Calculated properties

Fe2P-type barium iodide by r2SCAN+rVV10 -> frequency of the lowest Γ-point optical mode 37 cm⁻¹, wavenumber of the highest vibrational mode at the Brillouin zone center with TO–LO splitting 130 cm⁻¹, average polar-mode frequency ⟨ω⟩ 52 cm⁻¹
Sr8Al12O21Te2 (Pm) by r²SCAN -> high-frequency dielectric constant ε_∞ (r2SCAN) 3.30
Ca1 Rh6 Sb4 (P-6m2) by PBEsol -> λ_ep⟨(ħω)²⟩ 83 meV², logarithmic average phonon frequency ω_log 14.3 meV
NaLi3Zn2Cl8 (P1) by DD-r2SCANH with spin-orbit coupling -> calculated electronic band gap 8.5 eV
Ac1 In5 Ir1 (P4/mmm) by isotropic Eliashberg theory in PBEsol -> isotropic Eliashberg T_c 0.0 K
O4 Sn1 Ti1 (Cmmm) by HSE06 -> volume per atom 11 Å^3/atom
C3 Pd1 Sr2 (P3m1) by r²SCAN -> volume per atom 21 Å^3/atom
NaCuHfSeS2 (Cmcm) by r²SCAN -> electron DOS mass 1.36 mₑ, electron effective mass in the lightest direction 0.26 mₑ, maximum directional electron effective mass 4.93 mₑ, energy separation to the next conduction band at the CBM 0.13 eV, hole density-of-states effective mass 1.67 mₑ, lowest hole effective mass in any crystal direction 0.24 mₑ